crystal; space group; system; method; remark; result; expt.
AZTS; I-42m; -; DFT-r2SCAN; -; "cell length a 5.482 Å; c 12.20 Å"; a = 5.786, c = 10.829 Å (pirquitasite, stannite type)
Ge2 Ni1 Pt1; P2_1/m; -; DFT-r2SCAN; -; "cell length a 5.458 Å; b-axis lattice constant 3.602 Å; c 6.064 Å; ∠(a, c) of the conventional cell 90.01 degrees"; -
Ba3 Bi4 In2; -; (010) thin film, thickness ≈ 7 Å, indices referred to the ordered cell, Tl substituted for the outermost In; HSE12s; -; theoretical E_g 0.00 eV; -
C2 Ti1 V2(010); Immm; thickness t = 4.0 Å; MS-PBEl; doubtful: it includes the strain energy of another functional's geometry; surface formation energy 2.35 J/m2; -
Ag3 Cu1; P4/nmm; V_Ag^× (site 2 of 3), Cu-rich limit, 32-atom supercell; DFT (LDA); doubtful: it includes the strain energy of another functional's geometry; E_form 1.63 eV; -
Cd1 Pb3 Te4; Cmmm; -; DFT-HSE06; doubtful: so small a gap may close between the k-points; theoretical E_g 0.05 eV; -
N3 Ti4; I4/mmm; C_N (site 2 of 2), 16.7% C substitution; DFT-HSE06; -; DOS near E_F (about ±0.4 eV) 0.427 states/eV per atom; -
Hf2 Pd9 Zr1; P4/mmm; V_Pd^× (site 2 of 4), 24-atom host supercell; DFT-r2SCAN; doubtful: the average over energy may be far from the value at the Fermi level itself, and can even change the other way; DOS near E_F (about ±0.4 eV) 0.489 states/eV per atom; -
Hf4C3N; P4/mmm; (110) surface, 11.4 Å film; SOGGA; -; DOS near E_F (about ±0.2 eV) 0.161 states/eV per atom; -
A15 Mo3Pt; -; Pd_Mo, 2.08% Pd substitution; DFT-PBEsol; doubtful; DOS near E_F (about ±0.4 eV) 0.978 states/eV per atom; -
strontium carbonate; Ama2; -; r2SCAN+D4; doubtful; directionally averaged hole effective mass (harmonic mean) 3.896 m₀; -
Cl4 F2 Rb2 V1(110); C2/m; thickness t = 5.6 Å; DFT-r2SCAN; -; EA 5.23 eV; -